Computed values

According to r2SCAN, a (111)-oriented surface of L12 Ag$_{3}$Mg in Pm$\bar{3}$m, No. 221 (4.7 Å film) (remark: doubtful) has a vacuum work function of 4.1 eV.